amorphous In-Ga-Zn oxide (In:Ga:Zn = 2:3:1), 13 non-hydroxyl O atoms (those within 4 Å of the defect) at interstitial H (charge -1; as a hydroxyl; nearest metals In at 2.3 Å, Ga at 2.5 Å, Ga at 2.6 Å, Ga at 2.7 Å and Zn at 3.0 Å) by r²SCAN (remark: not checked against measurements; a learned potential made the glass; metals trap two of the electrons, and in HSE06 such forms are almost never as stable as charge +1; includes a lasting rearrangement of the glass; without the cell's charged background, about 0.2 eV higher per unit of positive charge) => mean O 1s binding energy shift in the initial-state approximation, relative to the same atoms without the defect -0.20 eV
amorphous oxide with a metal composition of In:Ga:Zn = 3:2:1, 11 non-hydroxyl O atoms (those within 4 Å of the defect) at interstitial H (charge -1; as a hydroxyl; nearest metals Ga at 2.3 Å, In at 2.3 Å, In at 2.6 Å, In at 2.9 Å and Ga at 2.9 Å) by r²SCAN (remark: not checked against measurements; a learned potential made the glass; it may ionize in a larger cell; metals trap two of the electrons, and in HSE06 such forms are almost never as stable as charge +1; without the cell's charged background, about 0.2 eV higher per unit of positive charge) => mean O 1s binding energy shift in the initial-state approximation, relative to the same atoms without the defect -0.07 eV
amorphous In-Ga-O with In:Ga = 1:2, 15 non-hydroxyl O atoms (those within 4 Å of the defect) at interstitial H (charge +1; as a hydroxyl; nearest metals Ga at 2.5 Å, Ga at 2.6 Å, Ga at 2.8 Å, Ga at 2.9 Å and In at 3.1 Å) by r²SCAN (remark: not checked against measurements; a learned potential made the glass; includes a lasting rearrangement of the glass; without the cell's charged background, about 0.2 eV higher per unit of positive charge) => mean O 1s binding energy shift in the initial-state approximation, relative to the same atoms without the defect 0.14 eV